Computed values

[r²SCAN] WMoAs2Se2 [Amm2]: electronic permittivity = 18.99, lowest optical vibration = 66 cm⁻¹, highest vibration at Γ, with the longitudinal shift = 329 cm⁻¹, largest principal refractive index = 4.58, mean Born charge of W = -2.63 e
[r²SCAN] plumbous iodide [Pmmn]: electronic permittivity = 5.90; vs observed: PbI2 (P-3m1): electronic permittivity = 6.1 (in the basal plane, infrared reflectivity)
[r²SCAN] RuAsTe [P21/c]: electronic permittivity = 18.07, lowest optical vibration at Γ = 101 cm⁻¹, top vibration frequency = 317 cm⁻¹
[r²SCAN] ScAl3C3 [R3m]: electronic permittivity = 9.58, lowest optical vibration = 176 cm⁻¹, highest vibration at Γ, with the longitudinal shift = 829 cm⁻¹, largest principal refractive index = 3.10, largest principal Born charge of Sc = 3.70 e
[r²SCAN] SrS5O16 [P1]: electronic permittivity = 2.35
[r²SCAN] hexagonal trisodium phosphide [P63/mmc]: electronic permittivity = 6.42, lowest optical vibration = 89 cm⁻¹, highest vibration at Γ, with the longitudinal shift = 273 cm⁻¹, frequency of Na in step with its own copies = 161 cm⁻¹
[r²SCAN] SnICl [Pmn21]: electronic permittivity = 6.14
[r²SCAN] LiPbCl3 [R3c]: electronic permittivity = 3.81